First-principles data

At the optB88-vdW//r²SCAN+rVV10 level, the reaction HfCl4 → HfCl3* + Cl* on amorphous HfO2 with 6.7 F per nm² (1.19 nm² cell) (remark: r2SCAN+rVV10 missed its lab check on barriers; a lower path may exist; an unconfirmed saddle; includes a rearrangement of the surface; one patch of a glass that a learned potential made; the saddle may be that of another motion; the slab has a lower form) shows a reaction barrier from the adsorbed state of 0.47 eV.
According to rev-vdW-DF2//r²SCAN+rVV10, tricarbonyl(trimethylenemethane)ruthenium adsorbed on a full inhibitor layer of p-toluidine (bound by toluidine → C7H8N* + ½ H2; 5.6 per nm²), less one molecule per cell, on bare TiN(100) (1.78 nm² cell) (remark: not checked against measurements; its electronic state is in doubt) has an energy of molecular adsorption, with negative values meaning bound of -0.42 eV.
According to optB88-vdW//r²SCAN+rVV10, the reaction AlH3(NMe3) → AlH3* + NMe3 (AlH3(NMe3) = trihydrido(trimethylamine)aluminium) at a full inhibitor layer of (dimethylamino)trimethylsilane (bound by SiMe3(NMe2) + H* → SiC3H9* + C2H7N; 2.8 per nm²), less one molecule per cell, on amorphous SiO2 surface bearing 4.1 OH groups per nm² (1.45 nm² surface unit cell) (remark: not checked against measurements; from a constrained structure, not a true saddle; one patch of a glass that a learned potential made; the products lie above the transition state; the slab has a lower form) has an apparent barrier (transition state vs. separated reactants) of -0.27 eV and a TS energy on the inhibited surface relative to that on the uninhibited surface, each at its best site of 0.24 eV.